Calculated properties

Q: What does r²SCAN give for cleavage on the (001) plane of VAl₃ (I4/mmm) (D022 structure, cut between atomic planes 2.06 Å apart, with Al outermost on one side and V and Al on the other) (remark: r2SCAN probably overstates the clean faces' magnetism)?
A: The unrelaxed separation energy at an opening displacement of 1.05 Å is 2.402 J m-2, the unrelaxed separation energy at an opening displacement of 1.4 Å is 3.112 J m-2, the unrelaxed separation energy at an opening displacement of 1.9 Å is 3.766 J m-2, the unrelaxed separation energy at an opening displacement of 2.6 Å is 4.174 J m-2, the unrelaxed separation energy at an opening displacement of 3.6 Å is 4.347 J m-2 and the energy per unit area to pull the two halves far apart without relaxation is 4.396 J m-2.

Q: What does r²SCAN+rVV10//rev-vdW-DF2 give for SiHBr₃* → SiBr₃* + H* on Si-terminated TiSi(210) (b < c < a) (remark: the same calculation in rev-vdW-DF2 missed its lab check; it probably has a faster way to split)?
A: The activation energy (Ea) relative to the adsorbed reactant state is 0.01 eV and the transition-state energy referenced to the vapor-phase reactant is -1.72 eV.

Task: estimate the PBEsol + defect scattering theory result for oxygen at an interstitial site (Oᵢ) in RhAl (Pm3̄m) (remark: not checked against measurements).
Answer: specific residual resistivity (dilute limit) 11.7 μΩ cm per at.%

Task: estimate the optB88-vdW//rev-vdW-DF2 result for the bond scission of adsorbed MoO(OH)Cl₂ that gives MoO₂Cl₂* and H* on molybdenum (111) (remark: the same calculation in rev-vdW-DF2 missed its lab check).
Answer: activation energy (Ea) relative to the adsorbed reactant state 0.92 eV

Task: estimate the rev-vdW-DF2//r²SCAN+rVV10 result for bis(cyclopentadienyl)ruthenium adsorbed on a full inhibitor layer of (dimethylamino)trimethylsilane (bound by SiMe3(NMe2) + H* → SiC3H9* + C2H7N; 0.7 per nm²) on SiOCH, modeled as methylated amorphous SiO₂ with 2.8 Si-CH₃ and 1.4 OH per nm² (1.45 nm² cell) (remark: not checked against measurements; one patch of a glass that a learned potential made; the slab may have a lower form).
Answer: molecular adsorption energy (negative if bound) -0.56 eV

Q: What does r²SCAN give for an O atom (bonded to 1 In, 1 Ga and 2 Zn; 3.94 Å from the defect) at interstitial H (charge -1; as a hydroxyl; nearest metals Zn at 2.6 Å, In at 2.7 Å, In at 2.7 Å, In at 2.7 Å and In at 2.9 Å) in a-InGaZnO₄ obtained at a quenching rate of 270 K ps⁻¹ (remark: not checked against measurements; a learned potential made the glass; it may ionize in a larger cell; metals trap two of the electrons, and in HSE06 such forms are almost never as stable as charge +1; without the cell's charged background, about 0.2 eV higher per unit of positive charge; with the core hole its sign may differ)?
A: The initial-state oxygen 1s core-electron binding energy minus its mean value in the film without defects is 0.24 eV and the initial-state chemical shift of the O 1s XPS binding energy from the same atom's defect-free value is -0.03 eV.

Q: What does r²SCAN+rVV10 give for the band of the bend of OH bonded to two Hf (the lower in wavenumber of 2 such; 2 modes per cell) at the reacting site before the step O-H* + WF6 → O-WF5* + HF on OH-covered monoclinic HfO₂(1̄11) (2.3 terminal OH nm⁻², 2.3 bridging OH nm⁻²) (1.3 nm² cell) (remark: not checked against measurements)?
A: The IR band intensity per simulation cell (electric field along the surface normal) is 58 km/mol.

Q: What does PBEsol give for Hf₀.₅Zr₀.₅O₂:Ce (Pca2₁, Ce on 25% of cation sites) (stress-free, one quasi-random Hf12Zr12Ce8O64 cell)?
A: The direction-averaged clamped-strain static permittivity is 31.4, the static relative permittivity εr along the long axis a at constant strain is 25.7, the static relative permittivity εr along the b axis at constant strain is 31.3 and the clamped static relative permittivity along the polar axis c is 37.1.

Q: What does RPBE give for Rh self-diffusion along the coincidence interface of Rh(111) with O-terminated α-quartz SiO2(0001) (matched at 13:4 surface cells, rotated by 13.9°, SiO2 strained by -1.5% and -1.5%) (remark: the same calculation in r2SCAN missed its lab check; an idealized interface; metastable, as the host can rebuild around the defect)?
A: The activation energy difference relative to bulk diffusion, along the easiest direction is -1.70 eV.

Q: What does RPBE ΔSCF on r²SCAN+rVV10 geometries give for an F atom (bonded to W; F-W 1.88 Å) of intact adsorbed WF6 on adsorbate-free Ru(0001) (coverage 0.99 per nm²) (remark: not checked against measurements)?
A: The F 1s core-electron binding energy shift (ΔCEBE) relative to F bound to W in an isolated WF₆ molecule once the adsorbate-free substrate's work function is added is -4.86 eV.

Q: What does ωB97M-V/C-PCM//B3LYP-D4 give for the aqueous cleavage of the Si-O bond of Si(OSi(OH)3)2F-OSi(OH)3 (a cluster model of SiO2) by HF (3 further explicit waters, etchant at 1 mol/L, associative path) (remark: this method missed its lab check)?
A: The ΔG‡ at 25 °C (maximum rise in G from the reactants or any prior minimum) is 63.2 kJ/mol and the log10 of the Eyring rate constant per bond (s⁻¹) at 25 °C and 1 M etchant is 1.7.

Task: estimate the PBEsol result for Pca2₁ ZrO₂ with 3.12% Sr on cation sites, compensated by vacancies on 1.56% of O sites ((111) film at 0% biaxial strain, one quasi-random Zr31SrO63 cell, uniform polarization reversal with oxygen crossing the cation planes, through Pbcm) (remark: the same calculation in r2SCAN+rVV10 missed its lab check; real films switch at far lower fields).
Answer: homogeneous-switching coercive field from the path's steepest slope, forward 16.3 MV/cm and theoretical intrinsic coercivity from the steepest slope of the polarization-reversal path, backward 15.0 MV/cm

Task: estimate the r²SCAN-D4//ωB97X-D3(BJ) result for the gas-phase dissociative ionization e⁻ + YHCl2 → YHCl⁺ + Cl + 2 e⁻ (remark: not checked against measurements).
Answer: minimum energy thermochemically required for the reaction at 0 K 11.72 eV

Q: What does PBEsol on r²SCAN+rVV10 geometries give for a free-standing (112) slab of tetragonal (P42/nmc) Hf₀.₅Zr₀.₅O₂ with 8 cation layers (indexed on a 3.6 × 3.6 × 5.2 Å cell, Hf and Zr in alternate planes, with 1 H2O taken up on each face per 37 Å² cell) (remark: not checked against measurements)?
A: The bulk energy of the parent phase with respect to monoclinic P21/c bulk is 106.6 meV per cation.

Q: What does DD-r²SCAN give for hydrogen at an interstitial site (Hᵢ) in wurtzite BeO (P6₃mc) (in its lowest form at each charge) (remark: not checked against measurements)?
A: The (+/−) thermodynamic transition level above the valence band edge is 6.75 eV, the pressure coefficient of the (+1/-1) transition level relative to the valence band maximum is 7 meV/GPa and the shift per unit pressure of the (+1/-1) trap depth measured from the conduction band edge, EC − ET is 44 meV/GPa.

Q: What does vdW-DF2 give for CO₂ adsorbed on TiN(111) terminated by a complete O layer on the sites of the next N layer (coverage 1.08 per nm², intact) (remark: not checked against measurements; an idealized termination)?
A: The adsorption energy, negative when adsorption is favourable is -0.21 eV.